Calculated properties

Cd2SrAs2 in P-3m1, no. 164
functional: PBEsol+D3(BJ)
remark: doubtful: the gap is so narrow that the bands may be crossed or inverted
calculated smallest direct gap: 0.033 eV

Pd3Sn in Pmmn, no. 59, in the Ag3Sn lattice
functional: MS-B86bl
density of states within about 0.2 eV of the Fermi level: 0.448 states/eV per atom

Nb4VN5 in Amm2, no. 38
functional: HSE
remark: doubtful: it includes the strain energy of another functional's geometry
formation energy: -1.3 eV/atom

VPdNi2Ge2 in P4mm, no. 99, P = 5 GPa
functional: r²SCAN
change in volume: -2.599 %

HgBeZn2S4 in R3m, no. 160
functional: mTASK
hole mass (harmonic mean over directions): 0.654 m_e

NaCa2CsCl6 in R3, no. 146
functional: GGA-PBEsol
lowest optical phonon at the zone centre (negative if imaginary): 32.55 cm⁻¹
mean electronic relative permittivity: 2.762
long-wavelength refractive index (mean over directions): 1.662
birefringence (extraordinary less ordinary index): -0.006

Ti3NbAl4 in C2, no. 5
functional: GGA-PBEsol
remark: doubtful
electron-phonon coupling constant λ: 0.539
electrons' mean free path at 300 K: 1.804 nm

H2HgNCl in Pmma, no. 51, +1% axial strain along [010] at fixed cross-section
functional: LDA
lowest optical phonon at the zone centre (negative if imaginary): 45.06 cm⁻¹

Fe6Ga2C in P4/mmm
functional: r²SCAN
density: 7.781 g/cm³
mean distance to the nearest neighbour: 2.205 Å
lattice constant a: 3.777 Å
lattice constant c: 7.279 Å
mean distance from the Fe site to its first shell of neighbours: 2.459 Å

PbHg2MgTe2S2 in C2, no. 5
functional: r²SCAN
volume: 31 Å³/atom

LaTi2MgC in P4/mmm
functional: PET-OMat-S (machine-learned potential)
volume: 20 Å³/atom

La2NiPd3As4 in C222, no. 21
functional: HISS+SOC
density of states within about 0.4 eV of the Fermi level: 0.237 states/eV per atom
energy of mixing from LaNi2As2 and LaPd2As2 in the I4/mmm structure: 14.62 meV/atom